DFT results

When Cm2WN4 (Fddd) is calculated with r2SCAN meta-GGA, the hole mass (along c) is 1.0 m_e, the hole mass (along a) is 1.9 m_e and the hole mass (along b) is 6.0 m_e.
We ran r2SCAN+rVV10 on NpO2(SeO3) (P21/m) and found that its hole mass (along b) is 32 m_e.
When Li5TiP3 (C2/c) is calculated with r2SCAN meta-GGA, the hole mass (along b) is 0.75 m_e, the hole mass (at 2° from c) is 0.93 m_e and the hole mass (at 2° from the normal to the bc plane) is 3.3 m_e.
When Ba2TiTe4 (P21/m) is calculated with r2SCAN+rVV10, the hole mass (along b) is 0.31 m_e, the hole mass (at 19° from [10−1]) is 1.5 m_e and the hole mass (at 3° from [101]) is 6.5 m_e.
When Be2V2O7 (C2/c) is calculated with r2SCAN meta-GGA, the hole mass (at 7° from c) is 2.2 m_e, the hole mass (at 7° from the normal to the bc plane) is 4.1 m_e and the hole mass (along b) is 4.2 m_e.
When Sr3AsBrCl2 (P4/mmm) is calculated with r2SCAN+rVV10, the hole mass (in the ab plane) is 0.77 m_e and the hole mass (along c) is 0.30 m_e.
When Zn3Ga2(SeO3)6 (P21/c) is calculated with r2SCAN meta-GGA, the hole mass (at 15° from the normal to the ab plane) is 2.6 m_e, the hole mass (at 15° from a) is 7.1 m_e and the hole mass (along b) is 7.5 m_e.
We ran r2SCAN meta-GGA on Nd5Tc2O12 (C2/m) and found that its hole mass (at 7° from a) is 4.8 m_e, its hole mass (at 7° from the normal to the ab plane) is 18 m_e and its hole mass (along b) is 19 m_e.
When Cu3Mo2O9 (P-1) is calculated with r2SCAN meta-GGA, the hole mass (at 32° from the normal to the ab plane) is 6.3 m_e and the hole mass (at 28° from a) is 37 m_e.
We ran r2SCAN meta-GGA on La2(CN2)3 (R-3c) and found that its hole mass (in the ab plane) is 8.2 m_e and its hole mass (along c) is 1.5 m_e.
We ran r2SCAN meta-GGA on olivine-type CaYGaO4 and found that its hole mass (along b) is 1.6 m_e, its hole mass (along a) is 5.2 m_e and its hole mass (along c) is 5.7 m_e.
When Cs2RhBr2F4 (I4/mmm) is calculated with r2SCAN+rVV10, the hole mass (in the ab plane) is 3.4 m_e and the hole mass (along c) is 1.6 m_e.